Calculated properties

PtAu₃, (110) slab, approximately 8 Å thick, {100} in cubic notation, with silver replacing the outermost gold by DFT-r2SCAN => work function 4.57 eV
tetragonal Zr₂TaGe₂ (space group P4/mbm), (101) surface, film thickness 9.9 Å by N12 => work function 3.49 eV
hexagonal Y₃PdZn₃Si₂ (space group P6̄2m), (101̄0) surface, film thickness 5.9 Å by DFT-HSE06 => work function 3.08 eV
Sr5Mg (space group P-62m), (10-10) surface, 18.2 Å film by DFT-r2SCAN => work function 2.54 eV
rhombohedral MgB (space group R3̄m), (112̄0) surface, film thickness 4.7 Å by WC => work function 3.85 eV
Nb3S4 (space group P-3m1), sheet, 2 layers by HSE06+D3(BJ) => work function 5.81 eV
trigonal SrMgAg₂Zn₂ (space group P3̄m1), (101̄0) surface, film thickness 11.7 Å by DFT-r2SCAN => work function 3.93 eV
Zn2In3 (space group P4/mbm), (100) surface, 7.2 Å film by DFT-HSE06 => work function 4.16 eV
orthorhombic TiPdP (space group Pnma), (001) surface, film thickness 7.3 Å by DFT-PBEsol => work function 3.86 eV
orthorhombic Pd₄Au₃ (space group Immm), (010) surface, film thickness 9.9 Å by r2SCAN+D3(BJ)-ATM => work function 5.18 eV
cubic MnNiSn (space group F4̄3m), (110) surface, film thickness 10.2 Å by DFT-HSE06 => work function 4.30 eV
orthorhombic Sr₃In₂Sn₂ (space group Immm), (100) surface, film thickness 11.4 Å by DFT-PBEsol => work function 3.70 eV
tetragonal Zr₅Cu₂Al (space group I4/mmm), (100) surface, film thickness 10.7 Å by DFT-HSE06 => work function 3.64 eV
cubic MgZrPdZn (space group F4̄3m), (110) surface, film thickness 9.2 Å by HISS => work function 3.96 eV
orthorhombic PdGa₃ (space group Cmcm), (100) surface, film thickness 5.1 Å by DFT-HSE06 => work function 4.21 eV
tetragonal MoCo₃Al₂ (space group P4/mmm), (101) surface, film thickness 5.2 Å by DFT-HSE06 (remark: doubtful) => work function 4.03 eV
monoclinic Ti₂Pt₃Zn (space group C2/m), (100) surface, film thickness 12.3 Å by DFT-r2SCAN => work function 4.12 eV
tetragonal Nb₃Ru₄Al (space group P4/mmm), (110) surface, film thickness 4.3 Å by DFT-PBEsol => work function 4.57 eV
tetragonal YGeS (space group I4/mmm), (100) surface, film thickness 7.5 Å by DFT-PBEsol => work function 4.72 eV
tetragonal LaCuCoP₂ (space group I4̄m2), (100) surface, film thickness 3.9 Å by DFT-PBEsol => work function 4.09 eV
HfNbMn2 (space group Fm-3m), (110) surface, 4.3 Å film by mBEEF (remark: doubtful) => work function 4.07 eV
monoclinic PtSeTe (space group C2/m), (010) surface, film thickness 4.0 Å by DFT-PBEsol => work function 4.27 eV
trigonal Li₃CeBi₂ (space group P3̄m1), (101̄0) surface, film thickness 12.1 Å by DFT-PBEsol => work function 3.51 eV
Zr₈Sn, (110) slab, approximately 14 Å thick, {100} in cubic notation, with hafnium replacing the outermost zirconium by HSEsol => work function 3.93 eV